Calculated properties

RbAtF in I4/mmm | r2SCAN+rVV10 | Bader volume averaged over Rb sites 27.1 Å³ | Bader volume averaged over At sites 47.0 Å³ | Bader volume averaged over F sites 18.1 Å³